DFT results

Compound & Case & Theory & Remark & Result \\
\hline
decomposition of surface-bound BHI2 to surface-bound BI2 and hydrogen adatom on Cu(111) & - & harmonic transition-state theory on r2SCAN+rVV10//rev-vdW-DF2 & the same calculation in rev-vdW-DF2 missed its lab check on barriers; only an estimate, as no saddle converged & log10 of the forward rate coefficient in s⁻¹ at 200 °C 13.0; log10 of the forward rate coefficient in s⁻¹ at 300 °C 13.1; log10 of the forward rate coefficient in s⁻¹ at 400 °C 13.1; common logarithm of the rate constant of the back reaction in s⁻¹ per site, at 300 °C and unit coverages 5.4; log10 of the reactive uptake coefficient per gas-surface collision at T = 300 °C 0.0 \\
reaction Ru(C2H5)Cp(CO)2* → Ru(C2H5)Cp(CO)* + CO* on Ru(0001) precovered with 3.8 NH per nm² & cell cross-section 1.59 nm^2 & harmonic transition-state theory on rev-vdW-DF2 & this method missed its lab check on clean surfaces' barriers; may be too fast, as any rise to the separated fragments isn't counted & log10 of the forward rate coefficient in s⁻¹ at 200 °C 9.6; log10 of the forward rate coefficient in s⁻¹ at 300 °C 10.2; log10 of the forward rate coefficient in s⁻¹ at 400 °C 10.7; common logarithm of the reaction probability per surface collision from the gas phase at 300 °C, layer blocking not included 0.0 \\
NiHCl(a) → NiCl(a) + H(a) on NiAl(110)-Al/Ni & - & harmonic transition-state theory on RPBE//rev-vdW-DF2 & - & log10 of the forward rate coefficient in s⁻¹ at 200 °C 10.4; log10 of the forward rate coefficient in s⁻¹ at 300 °C 10.9; log10 of the forward rate coefficient in s⁻¹ at 400 °C 11.3; common logarithm of the rate constant of the back reaction in s⁻¹ per site, at 300 °C and unit coverages 11.5 \\
reaction Ni(CH2CHCH2)(Cp)* + H* → Ni(CH2CHCH2)* + CpH* on Ni-terminated δ-Ni2Si(100) (axes b < a < c) & - & harmonic transition-state theory on r2SCAN+rVV10//rev-vdW-DF2 & the same calculation in rev-vdW-DF2 missed its lab check on barriers & log10 of the forward rate constant in site⁻¹ s⁻¹ at 200 °C and unit coverages 6.2; log10 of the forward rate constant in site⁻¹ s⁻¹ at 300 °C and unit coverages 7.3; log10 of the forward rate constant in site⁻¹ s⁻¹ at 400 °C and unit coverages 8.1; common logarithm of the rate constant of the back reaction in s⁻¹ per site, at 300 °C and unit coverages 4.0 \\
elementary step Ti(NH2)F2* + H* → Ti(NH2)F* + HF* on N/Ti-terminated TiN(100) & - & harmonic transition-state theory on r2SCAN+rVV10//rev-vdW-DF2 & the same calculation in rev-vdW-DF2 missed its lab check on barriers; freeing the products takes more than this barrier; a reactant or product has no intact minimum & log10 of the forward rate constant in site⁻¹ s⁻¹ at 200 °C and unit coverages -7.7; log10 of the forward rate constant in site⁻¹ s⁻¹ at 300 °C and unit coverages -4.1; log10 of the forward rate constant in site⁻¹ s⁻¹ at 400 °C and unit coverages -1.6 \\
the reaction CH3NCH2* → CH3NCH* + H* on Si-terminated HfSi(210) (axes b < c < a) & - & harmonic transition-state theory on RPBE//rev-vdW-DF2 & - & log10 of the forward rate coefficient in s⁻¹ at 200 °C 7.5; log10 of the forward rate coefficient in s⁻¹ at 300 °C 8.6; log10 of the forward rate coefficient in s⁻¹ at 400 °C 9.3; common logarithm of the rate constant of the back reaction in s⁻¹ per site, at 300 °C and unit coverages 8.9; log10 of the reactive uptake coefficient per gas-surface collision at T = 300 °C -4.3 \\
Cl atom transfer from adsorbed WO2Cl2 to the Si-terminated (112) surface of tetragonal WSi2, leaving WO2Cl* & - & harmonic transition-state theory on r2SCAN+rVV10//rev-vdW-DF2 & the same calculation in rev-vdW-DF2 missed its lab check on barriers; it probably has a faster way to split & log10 of the forward rate coefficient in s⁻¹ at 200 °C 4.6; log10 of the forward rate coefficient in s⁻¹ at 300 °C 6.1; log10 of the forward rate coefficient in s⁻¹ at 400 °C 7.1; common logarithm of the rate constant of the back reaction in s⁻¹ per site, at 300 °C and unit coverages -3.3; log10 of the reactive uptake coefficient per gas-surface collision at T = 300 °C 0.0 \\
decomposition of surface-bound CH2CN to surface-bound CHCN and hydrogen adatom on Mo(110) & - & harmonic transition-state theory on RPBE//rev-vdW-DF2 & - & log10 of the forward rate coefficient in s⁻¹ at 200 °C 6.3; log10 of the forward rate coefficient in s⁻¹ at 300 °C 7.5; log10 of the forward rate coefficient in s⁻¹ at 400 °C 8.3; common logarithm of the rate constant of the back reaction in s⁻¹ per site, at 300 °C and unit coverages 4.8 \\